Computed values

CoRuNb, slab model of the (11-20) surface, around 8 angstroms thick, outermost cobalt swapped out for aluminum / optPBE-vdW / work function: 4.38 eV
Rh3Ir3Sc2B4 in P2/m, cobalt at the rhodium position (site 1 of 3), on 1 of 6 sublattice sites / DFT-PBEsol / length of lattice vector a: 5.282 Å / cell parameter along the b axis: 3.036 Å / cell parameter along the c axis: 9.240 Å / average nearest-neighbor distance at the 4-coordinate dopant site: 2.062 Å / change in average atomic volume: -1.580 %
Ga3NP2(100) in I-4m2, 7.3 Å thin film / PBEsol+D3(BJ) / calculated band gap: 0.44 eV
La2Ir2Ni in Immm / DFT (r2SCAN) / N(E) within ~0.2 eV of EF: 0.458 states/eV per atom
Sn3Si11 in I-4m2, neutral silicon-on-tin antisite (site 1 of 2), calculated in a cell of 28 atoms / DFT-PBEsol / N(E) within ~0.4 eV of EF: 0.058 states/eV per atom
GaAgSc in P6_3/mmc, hafnium at the scandium position, on 1 of 12 sublattice sites / DFT-PBEsol / ΔE_sub: 0.56 eV
Zn3LiIr2Mg2 in C222 / DFT (LDA) (remark: doubtful: it includes the strain energy of another functional's geometry) / ΔHf: -0.26 eV atom⁻¹
Y3AsS2 in Immm, neutral S interstitial, 30-atom cell, from the pure elements / DFT (LDA) (remark: doubtful: it includes the strain energy of another functional's geometry) / E_f: 0.15 eV
ceria (CeO2), carbon at the oxygen position, 2.5% C doping / hybrid DFT (HSE06) (remark: doubtful) / calculated width of the largest electronic gap close to EF: 1.504 eV; vs lab value: undoped CeO2 (Fm-3m): band gap 3.19 eV
PtTiS3Se in Cm / DD-r2SCANH+SOC / calculated width of the largest electronic gap close to EF: 0.852 eV / calculated HOMO-LUMO gap: 0.852 eV
Ti5MoZn4 in P4/mmm, neutral Mo-on-Ti antisite (site 3 of 3), 40-atom cell, from the pure elements / hybrid DFT (HSE06) (remark: doubtful: it includes the strain energy of another functional's geometry) / E_f: 0.31 eV
PtY2As2, slab model of the (11-20) surface, thickness t ≈ 8 Å (ordered-cell indices), Ag substitution at the outermost Pt sites / vdW-DF3-opt2 / calculated band gap: 0.00 eV
CrHf2B6 in P-31m, zirconium at the hafnium position, on 1 of 6 sublattice sites / DFT (r2SCAN) / N(E) within ~0.4 eV of EF: 0.205 states/eV per atom / spin polarization near EF: 57.38 % / total magnetic moment per cell: 6.696 μ_B / largest atomic spin magnetic moment: 2.413 μ_B
lithium peroxide(11-20) in P-6m2, 9.3 Å thin film / PET-MAD-S 1.6 (machine-learned potential) / specific surface energy: 1.04 J/m^2
MgPb4S4Se in Imm2, (100) surface, 6.1 Å film / DFT-PBEsol / specific surface energy: 0.73 J/m^2
PdPtMg4Ge2 in P-6m2 / DFT-PBEsol / calculated band gap: 0.00 eV
Zn2AuLa(001) in Cmcm, 10.1 Å thin film / DFT-PBEsol / specific surface energy: 1.17 J/m^2
TiHfN in P3m1, sulfur at the nitrogen position, on 1 of 9 sublattice sites / r2SCAN+D3(BJ)-ATM / N(E) within ~0.4 eV of EF: 0.617 states/eV per atom
AlCu2Ca(11-20) in R3m, 4.2 Å thin film / HSE12s / work function: 3.57 eV
Zn2AuBaSi(100) in I4mm, 4.4 Å thin film / DFT (r2SCAN) / specific surface energy: 0.86 J/m^2
CoRhCaP2(100) in I-4m2, 7.8 Å thin film / DFT-PBEsol / specific surface energy: 1.40 J/m^2
Ir6Nb7 in R-3m / DFT-PBEsol / compression modulus: 270 GPa
In3Pt2Rh2Sc in Cm / hybrid DFT (HSE06) (remark: doubtful: the cells may differ in a second way, such as a distortion that only some of them made, so their differences needn't come from the stated change) / N(E) within ~0.4 eV of EF: 0.276 states/eV per atom
cubic BiRb3(110), 9.5 Å thin film / DFT-PBEsol (remark: doubtful) / work function: 2.62 eV